Formula & Symmetry & Functional & Result \\
\hline
InRhCa & P$\bar{6}$2m & r²SCAN & imaginary part of the dielectric constant due to interband transitions at 0.5 eV 83; imaginary part of the dielectric constant due to interband transitions at 0.75 eV 39; imaginary part of the dielectric constant due to interband transitions at 1 eV 47; imaginary part of the dielectric constant due to interband transitions at 1.25 eV 27; imaginary part of the dielectric constant due to interband transitions at 1.5 eV 19; imaginary part of the dielectric constant due to interband transitions at 2 eV 19 \\
GaTi$_6$P$_2$ & P$\bar{6}$2m & r²SCAN & orbital-resolved DOS at E$_F$ for Ti 3d (eV⁻¹ per Ti atom) 0.48; orbital-resolved DOS at E$_F$ for Ga 4s (eV⁻¹ per Ga atom) 0.008; orbital-resolved DOS at E$_F$ for Ga 4p (eV⁻¹ per Ga atom) 0.051; orbital-resolved DOS at E$_F$ for P 3p (eV⁻¹ per P atom) 0.045 \\
Rb3SnBiSb2 & Cm & r²SCAN+rVV10 & per-atom electron population of the occupied Bi(6s) states 1.8; Bi 6s-band center vs. E$_F$ (occupied states) -10.57 eV; per-atom electron population of the occupied Bi(6p) states 3.9; Bi 6p-band center vs. E$_F$ (occupied states) -1.74 eV; per-atom electron population of the occupied Sb(5s) states 1.7; Sb 5s-band center vs. E$_F$ (occupied states) -9.50 eV \\
NbPt8Ga2 & C2/m & r²SCAN & reflectivity (450 nm) 60 %; reflectivity (550 nm) 60 %; reflectivity (633 nm) 59 %; reflectivity (650 nm) 59 % \\
Ba3CoON2 & P4/mmm & r²SCAN & EFG tensor eigenvalue V$_{zz}$ for Co -26.1 ×10²¹ V/m²; Co quadrupolar asymmetry parameter η$_Q$ 0.01; magnitude of the Co quadrupole coupling constant 265 MHz; highest nuclear quadrupole resonance frequency of cobalt 56.8 MHz; EFG tensor eigenvalue V$_{zz}$ for O -1.48 ×10²¹ V/m²; O quadrupolar asymmetry parameter η$_Q$ 0.01 \\
Al$_2$Au$_2$PdNiTi$_2$ & P$\bar{4}$m2 & r²SCAN & average interband contribution to Im(ε) in the 800–2500 nm range 27 \\
neodymium cuprate (Nd$_2$CuO$_4$) & Cmce & r²SCAN & mean atomic spin moment of copper including its induced spin density 0.65 Bohr magnetons \\
Ag$_2$NaCs$_3$F$_9$ & P$\bar{3}$m1 & r²SCAN & mean Cs Bader volume 31.0 Å³; mean Na Bader volume 8.2 Å³; mean Ag Bader volume 13.3 Å³; mean F Bader volume 14.5 Å³ \\
Y$_3$La & P$\bar{6}$m2 & r²SCAN & ε′(633 nm) -4.4; ε″(633 nm) 23 \\
NbGaAl2 & I-4m2 & r²SCAN & shear modulus 110 GPa; Young's modulus 261 GPa; Poisson's ratio ν 0.18; density 5.76 g/cm^3; bulk modulus (K) 137 GPa; universal elastic anisotropy index 0.14 \\
PaTlCsCl$_6$ & P$\bar{3}$1c & r²SCAN+rVV10 shifted to the HSE06 gap & n(0) 1.71; optical dielectric constant 2.94; 589 nm refractive index 1.74; long-wavelength birefringence 0.044; birefringence Δn at 589 nm 0.047; Abbe number (ν$_d$) 37 \\
GdRb$_2$CsF$_6$ & C2/m & r²SCAN & E$_{hull}$ 38 meV per atom; cohesive energy (E$_{coh}$) 4.64 eV/atom; density 4.17 g/cm^3 \\
ZrMnNi & Amm2 & r²SCAN & orbital-resolved DOS at E$_F$ for Zr 4d (eV⁻¹ per Zr atom) 0.74; orbital-resolved DOS at E$_F$ for Mn 3d (eV⁻¹ per Mn atom) 0.36; orbital-resolved DOS at E$_F$ for Ni 3d (eV⁻¹ per Ni atom) 0.40 \\
CuAg2Zn6 & C2/c & r²SCAN & avg. Bader charge (Cu) -0.16 e; avg. Bader charge (Ag) -0.29 e; avg. Bader charge (Zn) 0.13 e \\
Pd$_4$Ca$_2$GeP$_3$ & P$\bar{4}$m2 & r²SCAN & shortest Pd–P distance 2.34 Å; shortest Pd–Ge distance 2.49 Å; shortest Ca–P distance 3.15 Å \\
NaHgPS4 & I-4 & r²SCAN+rVV10 & valence-band separation E$_{v1}$ − E$_{v2}$ 0.24 eV \\